Computed values

Formula	Symmetry	Case	Method	Remark	Result	measured
tetragonal NbRuNiAl	No. 119	at 6 GPa	DFT (LDA)	-	DOS within ~0.2 eV of EF 0.652 states/eV per atom; Fermi velocity averaged over the Fermi surface 2.428 10⁵ m/s	-
triclinic Sn2AuI7	No. 2	-	MACE-MPA-0+D3(BJ) (machine-learned potential)	-	Debye temperature (elastic) 108.0 K	-
RbK2H2F	I4/mmm	+1.5% biaxial strain in the (001) plane	hybrid DFT (HSE06)	-	calculated min. direct gap 4.919 eV	-
CdBr2	Fm-3m	-	MS-B86bl	-	ΔEf -0.49 eV per atom	CdBr2 (hexagonal): formation enthalpy -1.09 eV/atom (298 K)
rhombohedral Pb3CdS2Se2	No. 160	[11-20], [1-100] shear strain component = +2.4%	SG4	-	strain energy Es 1.054 meV atom⁻¹; shear stress τ 0.549 GPa	-
cubic KSrRhH6	No. 216	-	DFT-PBEsol	-	volume 12.5 Å³/atom	-
Sc2InAlN4	R-3m	+0.75% biaxial strain in the (0001) plane	DFT (r2SCAN)	-	strain perpendicular to the (0001) plane -0.331 %	-
tetragonal Y4SbS3	No. 139	-	r2SCAN+SOC	-	ΔEf -2.00 eV per atom	-
orthorhombic LaBrI2	No. 63	biaxial ε∥ = -1.5%, (010) plane	r2SCAN+D3(BJ)	-	calculated bandgap 2.54 eV	-
monoclinic NaAlSe2	No. 15	biaxial ε∥ = +0.8%, (001) plane	hybrid DFT (HSE06)	-	longest Al bond length in the first coordination shell 2.401 Å	-
tetragonal W2Co	No. 140	-	MACE-MPA-0 (machine-learned potential)	without LO-TO splitting	maximum zone-center phonon frequency (no LO-TO splitting) 240 1/cm	-
tetragonal Cu4ZrS4	No. 121	biaxial ε∥ = +1.6%, (110) plane	DFT-PBEsol	-	calculated bandgap 1.53 eV	-
tetragonal YTiRuAg	No. 99	-	PET-MAD-S 1.6 (machine-learned potential)	-	ΔEf -0.38 eV per atom	-
tetragonal CuHg2AlSe4	No. 82	-	hybrid DFT (HSE06)	-	CBM effective mass 0.08 m0	-
rhombohedral RhAlF6	No. 148	-	hybrid DFT (HSE06)	-	bulk modulus B 45 GPa	-
VMoPd	P4/nmm	-	hybrid DFT (HSE06)	-	calculated bandgap 0.00 eV	-
trigonal Cd3Hg3S4Te2	No. 156	-	Stillinger-Weber (force field)	-	bulk modulus B 54 GPa	-
cubic MgZrIrGa	No. 216	-	hybrid DFT (HSE06)	-	calculated bandgap 1.43 eV	-
LaAgSeS	P3m1	-	hybrid DFT (HSE06)	-	lowest optical phonon frequency at Γ (imaginary shown as negative) 13.28 1/cm	-
orthorhombic V5Au	No. 65	-	DFT (r2SCAN)	-	calculated density 9.041 g/cm^3; mean nearest-neighbor separation 2.496 Å; a-axis lattice constant 4.414 Å; b 12.26 Å; c lattice constant 3.066 Å; mean radius of the first coordination shell around the vanadium site 2.762 Å	-
orthorhombic NbPt	No. 51	-	mBEEF	-	DOS within ~0.2 eV of EF 0.804 states/eV per atom; Fermi velocity averaged over the Fermi surface 4.271 10⁵ m/s	-
cubic GaN	-	(110) in-plane biaxial strain of +2.4%, no out-of-plane cell relaxation	DFT (LDA)	-	strain energy Es 17.99 meV atom⁻¹; mean in-plane stress σ∥ (positive = tensile) 10.24 GPa	-
KHSe	R3m	-	DFT-PBEsol	-	calculated density 2.681 g/cm^3; mean nearest-neighbor separation 1.973 Å; a-axis lattice constant 5.093 Å; c lattice constant 9.850 Å; mean bond length between the K site and its 3 nearest neighbours 2.946 Å	-
trigonal ordered Mg0.5Hg0.5S0.25Se0.75	No. 156	biaxial ε∥ = -3%, (10-10) plane	hybrid DFT (HSE06)	-	lowest optical phonon frequency at Γ (imaginary shown as negative) 19.19 1/cm	-